According to PBEsol, VCr2 (space group #139) has an elastic constant C13 of 148.4 GPa, an elastic constant C33 of 466.9 GPa, an elastic constant C44 of 87.86 GPa, a Poisson's ratio (Hill average) of 0.309, a longitudinal speed of sound in a polycrystal of 7.427 km/s and a transverse speed of sound in a polycrystal of 3.904 km/s. At the PBEsol level, SrSiN2 (space group #122) shows an elastic constant C13 of 106.3 GPa, an elastic constant C33 of 140.1 GPa, an elastic constant C44 of 92.09 GPa, a Poisson's ratio (Hill average) of 0.280, a longitudinal speed of sound in a polycrystal of 7.148 km/s and a transverse speed of sound in a polycrystal of 3.954 km/s. According to PBEsol, NaRhSe2 (space group #164) has an elastic constant C13 of 36.83 GPa, an elastic constant C33 of 72.33 GPa, an elastic constant C44 of 24.90 GPa, a Poisson's ratio (Hill average) of 0.283, a longitudinal speed of sound in a polycrystal of 4.147 km/s and a transverse speed of sound in a polycrystal of 2.280 km/s. According to PBEsol, Nb2PtPd (space group #139) has an elastic constant C13 of 171.0 GPa, an elastic constant C33 of 390.5 GPa, an elastic constant C44 of 146.5 GPa, a Drude plasma energy (mean over directions) of 6.640 eV, a Drude plasma energy (in the basal plane) of 6.733 eV and a Drude plasma energy (along c) of 6.451 eV. According to PBEsol, Al3AsSb2 (space group #119) has an elastic constant C13 of 44.42 GPa, an elastic constant C33 of 86.27 GPa, an elastic constant C44 of 39.73 GPa, a Poisson's ratio (Hill average) of 0.274, a Vickers hardness (empirical estimate) of 4.735 GPa and a longitudinal speed of sound in a polycrystal of 4.966 km/s. According to PBEsol, KTaN2 (space group #122) has an elastic constant C13 of 41.05 GPa, an elastic constant C33 of 77.42 GPa, an elastic constant C44 of 26.77 GPa, a Poisson's ratio (Hill average) of 0.287, a longitudinal speed of sound in a polycrystal of 4.104 km/s and a transverse speed of sound in a polycrystal of 2.243 km/s. At the rev-vdW-DF2 level, ZnGeSe2 (space group #156) shows an elastic constant C13 of 29.33 GPa, an elastic constant C33 of 70.47 GPa, an elastic constant C44 of 22.47 GPa and a Poisson's ratio (Hill average) of 0.284. According to PBEsol, ordered Mg0.25Zn0.75S0.5Te0.5 (space group #160) has an elastic constant C13 of 33.31 GPa, an elastic constant C33 of 109.6 GPa, an elastic constant C44 of 13.38 GPa, a Poisson's ratio (Hill average) of 0.333, a longitudinal speed of sound in a polycrystal of 4.205 km/s and a transverse speed of sound in a polycrystal of 2.104 km/s. At the PBEsol level, MgCdGe2P4 (space group I-4) shows an elastic constant C13 of 57.61 GPa, an elastic constant C33 of 89.58 GPa, an elastic constant C44 of 45.99 GPa, a Poisson's ratio (Hill average) of 0.297, a longitudinal speed of sound in a polycrystal of 5.501 km/s and a transverse speed of sound in a polycrystal of 2.957 km/s. At the GFN1-xTB (tight binding) level, SnSi5C6 (space group #156) shows an elastic constant C13 of 82.61 GPa, an elastic constant C33 of 424.7 GPa, an elastic constant C44 of 96.80 GPa, a Poisson's ratio (Hill average) of 0.244, a Vickers hardness (empirical estimate) of 18.76 GPa and a longitudinal speed of sound in a polycrystal of 9.628 km/s. According to HSE06, CdSnBr6 (space group R-3) has an elastic constant C13 of 16.07 GPa, an elastic constant C33 of 47.13 GPa, an elastic constant C44 of 12.50 GPa, a Poisson's ratio (Hill average) of 0.271, a longitudinal speed of sound in a polycrystal of 2.694 km/s and a transverse speed of sound in a polycrystal of 1.511 km/s. At the PBEsol level, ordered TiNiGe0.5Si0.5 (space group #160) shows an elastic constant C13 of 96.01 GPa, an elastic constant C33 of 306.2 GPa, an elastic constant C44 of 91.10 GPa, a Poisson's ratio (Hill average) of 0.258, a longitudinal speed of sound in a polycrystal of 6.955 km/s and a transverse speed of sound in a polycrystal of 3.975 km/s. According to HSE06, Mg2CdHgTe4 (space group I-4) has an elastic constant C13 of 32.64 GPa, an elastic constant C33 of 50.57 GPa, an elastic constant C44 of 19.69 GPa, a Poisson's ratio (Hill average) of 0.336, a longitudinal speed of sound in a polycrystal of 3.304 km/s and a transverse speed of sound in a polycrystal of 1.643 km/s. At the HSE12 level, ordered Cs0.5K0.5Br (space group #166) shows an elastic constant C13 of 9.68 GPa, an elastic constant C33 of 18.99 GPa, an elastic constant C44 of 9.48 GPa, a Poisson's ratio (Hill average) of 0.279, a longitudinal speed of sound in a polycrystal of 2.553 km/s and a transverse speed of sound in a polycrystal of 1.413 km/s. At the PBEsol level, W2RuNi (space group #123) shows an elastic constant C13 of 223.7 GPa, an elastic constant C33 of 469.1 GPa, an elastic constant C44 of 182.8 GPa and a Poisson's ratio (Hill average) of 0.307. At the HISS level, GaB2P2Sb (space group #156) shows an elastic constant C13 of 45.21 GPa, an elastic constant C33 of 297.1 GPa, an elastic constant C44 of 88.14 GPa, a Poisson's ratio (Hill average) of 0.184, a Vickers hardness (empirical estimate) of 14.54 GPa and a longitudinal speed of sound in a polycrystal of 7.303 km/s.